Q: What does r2SCAN+rVV10 give for a freestanding Hf0.5Zr0.5O2 membrane with (101) faces and 6 cation layers, derived from the tetragonal P42/nmc polymorph (indexed on a 3.6 × 3.6 × 5.2 Å cell, Hf and Zr in alternate planes, bare, doped with 2 Gd for Hf and 1 O vacancy per 45 Å² cell, dopants in the outermost cation layer) (remark: not checked against measurements; the doped film is only metastable)?
A: The energy to dissolve cubic bixbyite Gd2O3 in the host and precipitate monoclinic HfO2 is -0.960 eV per Gd and the change in E_vac(dopant side) − E_vac(far side) due to doping is -0.14 eV.